DFT results

Crystal, Case, Theory, Remark, Initial-state O 1s core-level shift (CLS) from the mean O binding energy in the defect-free film [eV], Initial-state oxygen 1s core-electron binding energy minus that of the same atom without the defect [eV]
melt-quenched amorphous InGaZnO4 (quench rate 3 K/ps), "O atom (bonded to 1 In, 2 Ga and 1 Zn; 2.52 Å from the defect) at an O vacancy holding one H (charge +1; as H on metal; the missing O was bonded to 1 In, 1 Ga and 2 Zn; nearest metals Zn at 1.7 Å, Zn at 1.8 Å, Ga at 2.1 Å, In at 3.0 Å and Zn at 3.2 Å)", r²SCAN, "not checked against measurements; a learned potential made the glass; includes a lasting rearrangement of the glass; without the cell's charged background, about 0.2 eV higher per unit of positive charge; with the core hole its sign may differ", 0.27, 0.14